1. a Ga dangling bond (backed by two As and one O) near the interface of Al2O3 on cation-terminated In0.5Ga0.5As(001), 0.5 Å into the In0.5Ga0.5As from interface 2, the lower cation-terminated (001) face of In0.5Ga0.5As against Al2O3, total charge 0, reaction: Ga• + H2S → Ga-SH + H: r2SCAN meta-GGA (remark: one path at one site in one model; the released atom ends up bonded, not free; the end is hardly a minimum; not checked against measurements) E_FS relative to neutral DB + H2S(g) 0.69 eV